{"formula": "ZnAuPtMg", "sg": "No. 216", "case": "gold-197 Mössbauer spectra", "xc": "r2SCAN", "quadrupole splitting (Au) [mm/s]": 0.00}
{"formula": "AlZnAuCu", "sg": "No. 216", "case": "gold-197 Mössbauer spectra", "xc": "r2SCAN", "quadrupole splitting (Au) [mm/s]": 0.00}
{"formula": "InAuCuY", "sg": "No. 216", "case": "gold-197 Mössbauer spectra", "xc": "r2SCAN", "quadrupole splitting (Au) [mm/s]": 0.00}
{"formula": "Zr₂AuS₄", "sg": "No. 227", "case": "gold-197 Mössbauer spectra", "xc": "r2SCAN", "quadrupole splitting (Au) [mm/s]": 0.00}
{"formula": "ZnAuNi₆N₂", "sg": "No. 225", "case": "gold-197 Mössbauer spectra", "xc": "r2SCAN", "quadrupole splitting (Au) [mm/s]": 0.00}
{"formula": "AuAg₂Mg", "sg": "No. 216", "case": "gold-197 Mössbauer spectra", "xc": "r2SCAN", "quadrupole splitting (Au) [mm/s]": 0.00}
{"formula": "CdAu₂Ce", "sg": "No. 225", "case": "gold-197 Mössbauer spectra", "xc": "r2SCAN", "quadrupole splitting (Au) [mm/s]": 0.00}